V2F5 [C2, monoclinic] by HSE → electronic band gap at the HSE06 level 0.21 eV
CaBiO2Cl [Pnma, orthorhombic], no spin by r2SCAN+rVV10 → mean atomic volume 19.8 A^3/atom